Calculations on an O atom (neighbours Ga at 1.89 Å (which has 5 O), Ga at 1.90 Å (3 O), In at 2.16 Å (6 O), Zn at 2.32 Å (5 O); 3.0 Å from the defect) at an O vacancy holding one H (charge 0; as H on metal; the missing O was bonded to 1 Ga and 2 Zn; nearest metals Ga at 1.7 Å, Zn at 1.8 Å, Zn at 2.2 Å, Zn at 2.6 Å and Ga at 3.2 Å) in amorphous In-Ga-Zn oxide (In:Ga:Zn = 1:3:6) with LAK on r2SCAN geometries (remark: not checked against measurements; a learned potential made the glass; this form is never the stable one in HSE06) yield a ¹⁷O isotropic hfcc of -40.5 MHz, an oxygen-17 principal hyperfine parameter A of smallest magnitude of -33.8 MHz, an oxygen-17 principal hyperfine parameter A of intermediate magnitude of -34.0 MHz and a ¹⁷O hyperfine tensor eigenvalue of greatest magnitude of -53.8 MHz.

Calculations on HfCl4 adsorbed on a full inhibitor layer of trichloro(propyl)silane (bound by Si(nPr)Cl3 + H* → SiC3H7Cl2* + HCl; 2.6 per nm²), less one molecule per cell, on amorphous Si3N4 with 4.3 NH2 and 4.3 NH per nm² (1.16 nm² cell, gas at 10 Pa) with transition-state theory on r2SCAN+rVV10 (remark: not checked against measurements; one patch of a glass that a learned potential made; the slab has a lower form; with estimated vibrations) yield a log10 θ_eq of the intact molecule at 250 °C, neglecting reactions of -9.5.

With LAK on r2SCAN geometries, we obtain for a Zn atom (bonded to 4 O; 2.46 Å from the defect) at interstitial H (charge -1; as H on metal; nearest metals Zn at 1.7 Å, Zn at 1.8 Å, In at 2.2 Å, Zn at 2.5 Å and In at 3.2 Å) in non-crystalline InGaZnO₄ (remark: such values missed their lab check; a learned potential made the glass; usually not the lowest form at this charge) a C_Q(⁶⁷Zn) of -12.5 MHz.

With r2SCAN on r2SCAN+rVV10 geometries, we obtain for a surface O atom (bonded to H and Hf, and to Al of the adsorbate; accepting an H bond from O; level with the adsorbate-free surface's top heavy atom) beside intact adsorbed AlMe3 on hydroxyl-covered monoclinic HfO₂(-111) with OH densities of 2.3 nm⁻² (terminal) and 2.3 nm⁻² (bridging) (areal coverage of 0.76 per square nanometer) an O Bader charge (ground state) of -1.40 e and a q_Bader(O) with the core hole (hole charge included) of -0.84 e.

With harmonic transition-state theory on optB88-vdW//rev-vdW-DF2, we obtain for the reaction SiCl3N(C(CH3)(NCH3))(CH3)* → SiCl2N(C(CH3)(NCH3))(CH3)* + Cl* on Ni-terminated δ-Ni2Si(100) (axes b < a < c) (remark: the same calculation in rev-vdW-DF2 missed its lab check on barriers; DFT didn't follow the whole path) a log10 of the site-normalized backward rate constant in s⁻¹ at unit coverages, 300 °C of -3.5 and a log10 γ at 300 °C, γ = reaction probability per gas-surface collision of 0.0.

With DFT (r2SCAN), we obtain for the Se-B pair (Se_Si–B_Si) in Si (q = +1) (remark: such values missed their lab check; one k-point can split like atoms by about 0.3 eV; the frozen core may make Si's shifts 10 to 20% too large) an initial-state contribution to the Si 2p XPS binding-energy shift from the pristine crystal, averaged over 3 atoms 2.7 Å from the defect centre of 0.23 eV, an initial-state contribution to the Si 2p XPS binding-energy shift from the pristine crystal, averaged over 3 atoms 3.2 Å from the defect centre of 1.19 eV, an initial-state contribution to the Si 2p XPS binding-energy shift from the pristine crystal, averaged over 5 atoms 3.9 Å from the defect centre of 0.22 eV, an initial-state contribution to the Si 2p XPS binding-energy shift from the pristine crystal, averaged over 2 atoms 4.1 Å from the defect centre of 0.36 eV, an initial-state contribution to the Si 2p XPS binding-energy shift from the pristine crystal, averaged over 3 atoms 4.7 Å from the defect centre of 0.16 eV and an initial-state contribution to the Si 2p XPS binding-energy shift from the pristine crystal, averaged over 3 atoms 5.0 Å from the defect centre of 0.40 eV.

Calculations on W on Al's site in wurtzite AlN (space group P63mc) (charge +3) with DFT (r2SCAN) yield a 4-atom average of the N net atomic charge (Bader) at 1.9 Å from the defect center of -1.89 e, a N Bader charge (one atom, 3.0 Å from the defect center) of -2.38 e, a 3-atom average of the Al net atomic charge (Bader) at 3.1 Å from the defect center of 2.40 e and a 7-atom average of the Al net atomic charge (Bader) at 3.2 Å from the defect center of 2.40 e.

With DFT (r2SCAN), we obtain for an O atom (bonded to 2 In and 1 Ga; 3.94 Å from the defect) at an O vacancy holding one H (charge -1; as H on metal; the missing O was bonded to 3 In; nearest metals In at 2.1 Å, In at 2.2 Å, In at 2.3 Å, In at 2.6 Å and In at 3.6 Å) in amorphous indium gallium zinc oxide with an atomic ratio of In:Ga:Zn = 10:1:1 (remark: such values missed their lab check; a learned potential made the glass; it may ionize in a larger cell; metals trap two of the electrons, and in HSE06 such forms are almost never as stable as charge +1) a NQCC C_Q for ¹⁷O of 5.00 MHz and an EFG asymmetry parameter η of 0.42.

Calculations on the 180° domain wall on the (10-10) plane in wurtzite Ga₀.₇₅₀Y₀.₂₅₀N (inversion domain boundary of zigzag IDB* type, one randomly generated alloy arrangement with 216 sites) with r2SCAN+rVV10 yield a lattice parameter a of a single domain of 3.347 angstrom and a c-axis lattice constant of the single-domain state of 5.251 angstrom.

Calculations on MoOBr* → MoO* + Br* on the Si-terminated (10-11) surface of hexagonal MoSi₂ with rev-vdW-DF2 (remark: this method missed its lab check; the surface itself rearranges) yield an E_a from the adsorbed reactant of 0.97 eV.

With r2SCAN+rVV10, we obtain for the etch step (*O)SiF3 + HF(g) → *OH + SiF4(g) (HF breaking the last Si-O back bond; once the site has reacted with 2 HF; the site also has a dative bond to *NH2) on amorphous Si2N2O with 1.7 NH2, 3.4 OH and 3.4 NH per nm² (at the Si that starts bonded to F at 1.64, F at 1.64, F at 1.67, N at 1.75 and O at 1.77 Å, whose 1.77 Å bond breaks, 1.18 nm² cell) (remark: this method missed its lab check on barriers; a higher saddle may lie on the way; its edge-sharing tetrahedra may be unusually reactive; one patch of a glass that a learned potential made; one site of one small amorphous model; other bonds change too; the reference surface relaxed to a lower form; the saddle covers only a later part of the step; the saddle covers only part of the step; the surface is metastable, as it has a lower form) an energy barrier for the back reaction from the adsorbed product complex of 1.61 eV.

Calculations on the elementary step CH₂C* + O* → CHC* + OH* on Ir(211) with harmonic transition-state theory on rev-vdW-DF2 (remark: this method missed its lab check on barriers; a lower path, on which other bonds change too, may exist) yield a log₁₀(k_1/s⁻¹), forward step, per site with θ = 1 for each adsorbed reactant, T = 200 °C of -3.3, a log₁₀(k_1/s⁻¹), forward step, per site with θ = 1 for each adsorbed reactant, T = 300 °C of -0.5, a log₁₀(k_1/s⁻¹), forward step, per site with θ = 1 for each adsorbed reactant, T = 400 °C of 1.5 and a log10 of the site-normalized backward rate constant in s⁻¹ at unit coverages, 300 °C of -3.7.

Calculations on the aqueous cleavage of the Si-O bond of Si(OH)3-OSi(OH)3 (a cluster model of SiO2) by F⁻ (1 further explicit water, etchant at 1 mol/L, associative path) with LC-ωPBE-D3(BJ)/SMD//B3LYP-D4 (remark: this method missed its lab check; with so few waters the separated reactants lie too high, so the etchant seems too reactive) yield a Gibbs energy of activation at 25 °C taken as the largest increase from the reactants or any preceding minimum of 52.0 kJ mol⁻¹ and a lg(k/s⁻¹) per bond from Eyring theory at 25 °C and c(etchant) = 1 mol/L of 3.7.

Calculations on an O atom (in C2H7O3Si; bonded to H and Si; accepting an H bond from O, donating an H bond to O) of the adsorbed product of the step O-Si(nPr)(OMe)2* + H2O → O-Si(OH)(OMe)2* + C3H8 (earlier: Si(nPr)(OMe)3 binds at O-H and loses OMe as MeOH) on SiO₂(101) (α-cristobalite, single SiOH: 4.9 nm⁻²) (areal coverage of 0.61 per square nanometer) with HSE06 ΔSCF on r2SCAN+rVV10 geometries (remark: its lab check passed, but had no case like this; the product may have lower forms) yield an O 1s core ionization energy (relative to the vacuum level of the surface with no adsorbate, calibrated using one experimental peak) of 538.50 eV and an O 1s relative binding energy (substrate line set to zero) of 0.55 eV.

Calculations on substitutional Be on the Ga site at the As-core 30° Shockley partial in GaAs (space group F-43m) (Burgers vector 1/6⟨112⟩, line along ⟨110⟩, glide plane (111), core structure: glide set, with its core atoms paired along the line, one defect per 16.0 Å of line) with DFT (r2SCAN) (remark: this method missed its lab check in Si; includes the potential of a charged line, which depends on the cell) yield a defect–dislocation interaction energy, attraction counted as positive, Fermi energy 0.1 eV above the valence band edge of 0.24 eV and a defect–dislocation interaction energy, attraction counted as positive, Fermi energy 0.65 eV above the valence band edge of 0.24 eV.

Calculations on the full screw dislocation in ZnSe (space group F-43m) (Burgers vector 1/2⟨110⟩, line along ⟨110⟩, core structure: shuffle set, in the middle of a six-membered ring, dipole array with cores 20 Å apart) with HSE06 on r2SCAN geometries (remark: this method missed its lab check) yield a HOMO position above bulk E_v, bulk bandgap 2.42 eV of 0.14 eV and a lowest unoccupied level relative to the bulk VBM (bulk band gap 2.42 eV) of 2.26 eV.